First-principles data

With HSE06, we obtain for V₃Cr₅ (space group P4/mmm, tetragonal) a D(E) averaged from about 0.4 eV below to about 0.4 eV above EF of 0.528 states/eV per atom.

With HSE06, we obtain for scandium replacing silver in AgInSe₂ (silver indium diselenide) (space group R3̄m, rhombohedral) (14.3% Sc-doped) a D(E) averaged from about 0.4 eV below to about 0.4 eV above EF of 0.129 states/eV per atom.

Calculations on a neutral missing platinum atom in Pt₂Cu₃ (space group P4₂/m, tetragonal) (40 atoms per supercell) with v2-sregTM yield a D(E) averaged from about 0.4 eV below to about 0.4 eV above EF of 0.614 states/eV per atom.

Calculations on NiCu₃Al₂ (space group P3m1, trigonal) with PBEsol yield a D(E) averaged from about 0.4 eV below to about 0.4 eV above EF of 0.528 states/eV per atom, a polycrystalline shear modulus in the Voigt-Reuss-Hill approximation of 41.85 GPa, a polycrystalline Young's modulus (Hill) of 114.1 GPa, a stiffness matrix element C11 of 191.8 GPa, a stiffness matrix element C12 of 121.9 GPa and a stiffness matrix element C13 of 94.62 GPa.

With HSEsol, we obtain for a neutral lanthanum-on-indium antisite (next to 6 In, 6 La and 2 Sr) in SrLa₅In₆ (space group Immm, orthorhombic) (24 atoms per supercell) a D(E) averaged from about 0.4 eV below to about 0.4 eV above EF of 0.615 states/eV per atom.

With PBEsol, we obtain for a neutral missing copper atom (site 1 of 2) in SrCu (space group Pnma, orthorhombic) (32 atoms per supercell) a D(E) averaged from about 0.4 eV below to about 0.4 eV above EF of 0.569 states/eV per atom.

With rMS-RPBEl, we obtain for Y₂RuIr₃Si₄ (space group P4̄m2, tetragonal) a D(E) averaged from about 0.4 eV below to about 0.4 eV above EF of 0.488 states/eV per atom.

Calculations on neutral interstitial indium in Cr₄InGeC₂ (space group P6̄m2, hexagonal) (32 atoms per supercell) with rMS-RPBEl (remark: doubtful) yield a D(E) averaged from about 0.4 eV below to about 0.4 eV above EF of 0.625 states/eV per atom, a spin polarization P close to the Fermi level of 16.50 %, a total magnetic moment per cell of 14.2 μ_B and a highest spin moment of any atom of 2.001 μ_B.

With HSE06, we obtain for Y₇Ni₂TeSe (space group Imm2, orthorhombic) a D(E) averaged from about 0.4 eV below to about 0.4 eV above EF of 0.640 states/eV per atom and an energy of mixing ΔE_mix (reference states: Y₇Ni₂Te₂ and Y₇Ni₂Se₂, both in space group Imm2) of 1.771 meV per atom.

Calculations on nickel replacing chromium in W₃Cr (space group Fm3̄m, cubic) (1 out of 8) with LDA yield a D(E) averaged from about 0.4 eV below to about 0.4 eV above EF of 0.657 states/eV per atom.

With TM, we obtain for Sr₂Pd₄ZnSi₃ (space group P4̄m2, tetragonal) a D(E) averaged from about 0.4 eV below to about 0.4 eV above EF of 0.524 states/eV per atom.

With HSE06, we obtain for half-Heusler TmAuSn a D(E) averaged from about 0.4 eV below to about 0.4 eV above EF of 1.539 states/eV per atom, a spin polarization P close to the Fermi level of -88.26 % and a highest spin moment of any atom of 1.725 μ_B.

With v2-sregTM, we obtain for Mg₆In₈Ga (space group R3̄, rhombohedral) a D(E) averaged from about 0.4 eV below to about 0.4 eV above EF of 0.399 states/eV per atom.

Calculations on a neutral Al vacancy in Nb2RhAl3 (space group P63/mmc) (36-atom cell) with r2SCAN yield a D(E) averaged from about 0.4 eV below to about 0.4 eV above EF of 0.631 states/eV per atom.

With HSE06, we obtain for CsRu₂AsP (space group Cmcm, orthorhombic) a D(E) averaged from about 0.4 eV below to about 0.4 eV above EF of 0.296 states/eV per atom, a frequency of the highest optical mode at Γ in the computed cell of 447.8 cm-1 and an energy of mixing ΔE_mix (reference states: CsRu₂As₂ and CsRu₂P₂, both in space group I4/mmm) of -12.71 meV per atom.

With r2SCAN+SOC, we obtain for a neutral Cu-on-Ga antisite in Mg4CuGa (space group C2/c) (24-atom cell) a D(E) averaged from about 0.4 eV below to about 0.4 eV above EF of 0.352 states/eV per atom.

Calculations on F substituting for O (site 2 of 6) in SrLa3Ti4O12 (space group Pmm2) (1 in 24) with HSE06 yield a D(E) averaged from about 0.4 eV below to about 0.4 eV above EF of 0.293 states/eV per atom.

Calculations on ruthenium replacing aluminum (site 1 of 3) in h-TiAl₂ (6.25% Ru-doped) with r2SCAN+SOC yield a D(E) averaged from about 0.4 eV below to about 0.4 eV above EF of 0.527 states/eV per atom.

With PBEsol, we obtain for neutral interstitial germanium in La₂Al₂Ge (space group Cmcm, orthorhombic) (30 atoms per supercell) a D(E) averaged from about 0.4 eV below to about 0.4 eV above EF of 0.609 states/eV per atom.

With PBEsol, we obtain for indium replacing gallium in rock-salt gallium(II) telluride (space group Fm3̄m, cubic) (1 out of 27) (remark: doubtful) a D(E) averaged from about 0.4 eV below to about 0.4 eV above EF of 0.452 states/eV per atom.

Calculations on zirconium replacing yttrium in YScIr (space group P31m, trigonal) (1 out of 9) with r2SCAN yield a D(E) averaged from about 0.4 eV below to about 0.4 eV above EF of 0.950 states/eV per atom.

With AM05, we obtain for mercury replacing aluminum (8-fold site) in HfMnIr₂Co₂Al₂ (space group P4̄m2, tetragonal) (1 out of 8) a D(E) averaged from about 0.4 eV below to about 0.4 eV above EF of 0.382 states/eV per atom, a spin polarization P close to the Fermi level of 42.66 %, a total magnetic moment per cell of 19.17 μ_B and a highest spin moment of any atom of 3.130 μ_B.

Calculations on Cl substituting for Se (site 1 of 4) in TaWS2Se2 (space group Pm) (1 in 8) with r2SCAN+D3(BJ) yield a D(E) averaged from about 0.4 eV below to about 0.4 eV above EF of 0.347 states/eV per atom.

Calculations on a neutral missing niobium atom (site 1 of 3) in NbVC (space group P3m1, trigonal) (36 atoms per supercell) with PBEsol yield a D(E) averaged from about 0.4 eV below to about 0.4 eV above EF of 0.666 states/eV per atom.

With HSE06+D3(BJ), we obtain for Br substituting for S (site 3 of 7) in TaW3S7Te (space group P1) (1 in 14) a D(E) averaged from about 0.4 eV below to about 0.4 eV above EF of 0.150 states/eV per atom.

With rVV10, we obtain for indium replacing chromium in L12 CrPt₃ (space group Pm3̄m, cubic) (1 out of 8) a D(E) averaged from about 0.4 eV below to about 0.4 eV above EF of 1.087 states/eV per atom, a spin polarization P close to the Fermi level of 55.62 % and a highest spin moment of any atom of 2.772 μ_B.

Calculations on TiTa₂Si₂Ge₄ (space group C2, monoclinic) with r2SCAN yield a D(E) averaged from about 0.4 eV below to about 0.4 eV above EF of 0.272 states/eV per atom and an energy of mixing ΔE_mix (reference states: TiTa₂Ge₆ and TiTa₂Si₆, both in space group C222) of 16.91 meV per atom.

Calculations on Sr substituting for Zr (6-fold site) in Zr3AlC2 MAX phase (space group P63/mmc) (1 in 18) with HISS yield a D(E) averaged from about 0.4 eV below to about 0.4 eV above EF of 0.224 states/eV per atom.

With MS2, we obtain for a neutral nickel-on-titanium antisite in MgTiNi₄ (space group F4̄3m, cubic) (24 atoms per supercell) a D(E) averaged from about 0.4 eV below to about 0.4 eV above EF of 0.962 states/eV per atom.

With r2SCAN+SOC, we obtain for SrZnIn3 (space group Fmm2) a D(E) averaged from about 0.4 eV below to about 0.4 eV above EF of 0.278 states/eV per atom.

With r2SCAN+D3(BJ)+SOC, we obtain for a neutral Ar interstitial in BaZnGa2Al (space group I-4m2) (25-atom cell) a D(E) averaged from about 0.4 eV below to about 0.4 eV above EF of 0.255 states/eV per atom.

Calculations on Cu substituting for Pt in B20 PtAl (space group P213) (1 in 16) with HSE06 yield a D(E) averaged from about 0.4 eV below to about 0.4 eV above EF of 0.089 states/eV per atom.